[DFT-PBE] Li4MoFe3P4 [#38]: ΔE_f = -0.60 eV per atom